Simulation summary

| Crystal | Space group | Case | Theory | Result | lab value |
|---|---|---|---|---|---|
| tetragonal Mg₃ZnO₄ | I4/mmm, no. 139 | - | r²SCAN | electronic contribution to the dielectric constant 3.41; lowest zone-center optical phonon frequency 201 cm^-1; highest zone-centre vibrational frequency including the LO shift 687 cm^-1 | - |
| tetragonal Fe₅AlSi₄(105) surface | P4/mmm, no. 123 | no spin | r²SCAN | surface energy per unit area 2.32 J/m² | - |
| MnP-type CrP | Pnma, no. 62 | no spin | r²SCAN | ρ_calc 5.76 g/cm³; cohesive energy Ec 3.87 eV atom⁻¹; electronic DOS g(EF) 0.654 per eV per atom | CrP (Pnma): density 5.49 g/cm³ (X-ray) |
| BiCuP2Se6 | R-3 | - | r2SCAN+rVV10 | shear modulus 15 GPa; Young's modulus of elasticity 38 GPa | - |
| trigonal Mg₃MnTe₄ | P3̄m1, no. 164 | - | r2SCAN+rVV10 | max. atomic moment 4.47 μ_B; μ0M 0.00 T; lowest energy among non-FM spin configurations, referenced to FM -7 meV per magnetic atom | - |
| orthorhombic KNb₃O₈ | Cmcm, no. 63 | - | r²SCAN | ρ_calc 4.08 g/cm³; energy relative to competing phases 4 meV/atom; cohesive energy Ec 6.42 eV atom⁻¹ | - |
| rhombohedral LuBiO₂ | R3̄m, no. 166 | - | HSE06 | computed energy band gap 0.00 eV | - |
| orthorhombic LaDyIn₂O₆ | Pmn2₁, no. 31 | - | r2SCAN+rVV10 | volume per atom 13.4 A^3/atom | - |
| trigonal Bi₂Ga₂Te₅ | P3̄m1, no. 164 | - | r2SCAN+rVV10 | ρ_calc 7.24 g/cm³; energy relative to competing phases 134 meV/atom; cohesive energy Ec 2.81 eV atom⁻¹; electronic DOS g(EF) 0.36 per eV per atom | - |
| hexagonal Ti₆AlSi | P6̄m2, no. 187 | - | r²SCAN | bulk modulus K 130 GPa | - |
| rhombohedral Hg₄TeSe₃(112̄0) surface | R3m, no. 160 | - | r2SCAN+rVV10 | valence band maximum below the vacuum level 5.34 eV | - |
| tetragonal Sn₅SbTe₄ | I4/mmm, no. 139 | - | r2SCAN+rVV10 | magnetization M 0.00 μB/atom | - |
| Sr3P4 | Fdd2 | - | r2SCAN+rVV10 | lattice thermal conductivity along the most conductive direction at 300 K (BTE, r2SCAN) 3.00 W m⁻¹ K⁻¹ | - |
| monoclinic Ag₂ZnSiSe₃S | Cm, no. 8 | - | HSE06 | computed energy band gap 1.52 eV | - |
| orthorhombic NdP₃O₉ | C222₁, no. 20 | - | r2SCAN+rVV10 | bulk modulus K 78 GPa | - |
| orthorhombic MgGa₂GeN₄ | Pmn2₁, no. 31 | temperature: 300 | Boltzmann equation in the hybrid HSE06 | average lattice thermal conductivity at 300 K from the Boltzmann transport equation (HSE06) 95.55 W m⁻¹ K⁻¹; HSE06 lattice thermal conductivity along the least conductive direction at 300 K 93.3 W m⁻¹ K⁻¹; lattice thermal conductivity anisotropy ratio κ_max/κ_min at 300 K (BTE, HSE06) 1.04; average phonon broadening relative to mode frequency at 300 K from the BTE with the HSE06 hybrid functional 0.42 %; proportion of lattice thermal conductivity due to interband phonon tunnelling at 300 K (Boltzmann transport, HSE06) 0.17 % | - |
| monoclinic Ag₂CdSiSe₃S(011) surface | Pc, no. 7 | - | r²SCAN | surface energy per unit area 0.25 J/m² | - |
| hexagonal Sc₂BiSe | P6̄m2, no. 187 | - | r2SCAN+rVV10 | ρ_calc 6.58 g/cm³; energy relative to competing phases 66 meV/atom; cohesive energy Ec 4.72 eV atom⁻¹; electronic DOS g(EF) 0.49 per eV per atom | - |
| cubic ZnTe | - | - | r2SCAN+rVV10 | magnetization M 0.00 μB/atom | - |
| tetragonal Sr₂CuFeO₃S | P4/nmm, no. 129 | - | r²SCAN | bulk modulus K 101 GPa | - |
| Na3MoO4 | Pmn21 | - | r2SCAN+U+rVV10 | r2SCAN+U BTE 4ph share of heat-carrying phonon scattering at T = 300 K 18.0 %; Λ50 (r2SCAN+U phonon BTE, 300 K) 12.0 nm | - |
| rhombohedral In₄SnS₈ | R3m, no. 160 | - | r2SCAN+rVV10 | BTE-calculated LTC along the a axis at 300 K using r2SCAN 3.32 W m⁻¹ K⁻¹; r2SCAN lattice thermal conductivity κL in the b direction at 300 K from the phonon Boltzmann equation 3.32 W m⁻¹ K⁻¹; phonon thermal conductivity along the c axis at 300 K from r2SCAN Boltzmann transport calculations 3.63 W m⁻¹ K⁻¹; MFP below which phonons contribute 50% of κ_lat at 300 K (r²SCAN, BTE) 106.4 nm; isotopically pure average lattice thermal conductivity at 300 K (r2SCAN, BTE) 3.43 W m⁻¹ K⁻¹; four-phonon scattering fraction for heat-carrying modes at 300 K from the Boltzmann transport equation with r2SCAN 8.2 % | - |
| cubic Ir₇Pt | Fm3̄m, no. 225 | - | r2SCAN+rVV10 | spectral bandwidth of optical hyperbolicity 0.00 eV; C* value in CIELAB colour space 1; L* 89; a* 1; CIE b* 0.0; minimum plasma energy over polarizations 9.36 eV | - |
| monoclinic Ag₂HgCl₅ | C2/c, no. 15 | - | HSE06 | computed energy band gap 0.88 eV | - |